Task: estimate the HSE06 result for the point defect N(O) in melt-quenched amorphous LaAlO3 (remark: this method missed its lab check; a learned potential made the glass; only 3 of 6 sites gave a value).
Answer: standard deviation over sites of the vertical level above valence band (charge 0 to +1) 0.18 eV

Task: estimate the r2SCAN+rVV10 result for melt-quenched amorphous Te-Ge-Si (27 at.% Ge and 20 at.% Si, balance Te) (remark: a learned potential made the glass; this method failed its lab check; its conductivities tend to be low).
Answer: Allen-Feldman thermal conductivity at 300 K 0.138 W/(m K) and thermal diffusivity at 300 K 0.113 mm²/s

Q: What does r2SCAN give for a-Ni-Zr-P (27 at.% Zr and 25 at.% P, balance Ni) (remark: a learned potential made the glass; this method failed its lab check)?
A: The total thermal conductivity (100 K) is 1.52 W/(m K), the total thermal conductivity (150 K) is 2.12 W/(m K), the total thermal conductivity (200 K) is 2.66 W/(m K), the total thermal conductivity (250 K) is 3.18 W/(m K), the total thermal conductivity (400 K) is 4.73 W/(m K) and the total thermal conductivity (500 K) is 5.78 W/(m K).

Task: estimate the r2SCAN+rVV10 result for melt-quenched amorphous IWO (In:W = 89:11) (remark: a learned potential made the glass; this method failed its lab check; its conductivities tend to be low).
Answer: Allen-Feldman thermal conductivity at 300 K 0.762 W/(m K) and thermal diffusivity at 300 K 0.311 mm²/s

Task: estimate the r2SCAN+rVV10 result for melt-quenched amorphous indium germanium zinc aluminum oxide (In0.53Ge0.22Zn0.13Al0.12O1.545) (remark: a learned potential made the glass).
Answer: electronic dielectric constant 3.86 and static dielectric constant 12.3

Q: What does r2SCAN+rVV10 give for amorphous La61Si22Al11Zr6 oxide (remark: a learned potential made the glass)?
A: The density is 5.32 g/cm³.

Q: What does r2SCAN+rVV10 give for amorphous Si26As14Ge12Te48 (remark: a learned potential made the glass)?
A: The harmonic heat capacity (100 K) is 0.186 J/(g K), the harmonic heat capacity (150 K) is 0.223 J/(g K), the harmonic heat capacity (200 K) is 0.243 J/(g K), the harmonic heat capacity (250 K) is 0.256 J/(g K), the harmonic heat capacity (300 K) is 0.264 J/(g K) and the harmonic heat capacity (400 K) is 0.272 J/(g K).

Task: estimate the r2SCAN+rVV10 result for melt-quenched amorphous aluminum hafnium strontium oxide (Al0.55Hf0.4Sr0.05O1.675) (remark: a learned potential made the glass).
Answer: density 6.17 g/cm³